At the DFT (PBEsol) level, AgMg₂Ru in P4/mmm, #123 shows a ΘD (elastic) of 374.7 K.
At the rVV10 level, an isolated sheet of H₂S₂Sr (bilayer, 0° twist, H atop Sr) shows an ionisation energy of 5.33 eV.
According to hybrid DFT (HSE06), BaSrCa4SeTe5 in Cm (1 + 1 superlattice) has a volume of 34.0 Å³ per atom.
According to DFT (PBEsol), AlGaRh₂ in R-3m, #166 ((2,2) superlattice) has a volume of 13.3 Å³ per atom.
At the DFT (PBEsol) level, Ba₃Pd₈Pt in R-3m, #166 shows an E_form of -0.50 eV atom⁻¹.
At the DFT (r2SCAN) level, Hg3ZnSe2Te2 in P3m1 shows a density of 7.273 g/cm3, an average nearest-neighbor distance ⟨dNN⟩ of 2.641 Å, a lattice parameter a of 4.424 Å, a c-axis lattice parameter of 14.55 Å and a mean Se–neighbor distance (4 nearest neighbors) of 2.672 Å.
According to DFT (PBEsol), Nb4Co4InGa in Pmc21 (2 + 2 superlattice) has a density of states within about 0.4 eV of the Fermi energy of 0.660 states/eV per atom.
According to hybrid DFT (HSE06), VPdAu in Pmmm (1 + 1 superlattice) has a density of states within about 0.4 eV of the Fermi energy of 0.452 states/eV per atom.
At the M08-SO level, Al₂Be₈CoIr in P-4m2, #115 ((1,1) superlattice) shows a calculated electronic band gap of 2.66 eV.
According to optPBE-vdW, LuScMn2Ru2Ge4 in C222 (remark: doubtful: it includes the strain energy of another functional's geometry) has an E_form of -0.45 eV atom⁻¹.
According to WC, GePt₄Si₂SnSr₂ in P2₁/m, #11 ((2,2) superlattice) (remark: doubtful: the cells may differ in a second way, such as a distortion that only some of them made, so their differences needn't come from the stated change) has a density of states within about 0.4 eV of the Fermi energy of 0.429 states/eV per atom.
According to hybrid DFT (HSE06), AlSnTi₆ in P-6m2, #187 ((1,1) superlattice) has an E_form of -0.30 eV atom⁻¹.
At the hybrid DFT (HSE06) level, Cr₅Sn in Cmmm, #65 shows a calculated electronic band gap of 0.00 eV.
According to DFT (r2SCAN), Br₄Cl₂Na₂Nb in C2/m, #12 has a mean Na–neighbor distance (11 nearest neighbors) of 3.546 Å.
According to DFT (LDA), Bi2Se2ICl in P3m1 (1 + 1 superlattice) has a bulk modulus K of 33 GPa.
According to DFT (PBEsol), AlFeLa₂O₆ in R-3m, #166 ((2,2) superlattice) has a volume of 10.9 Å³ per atom.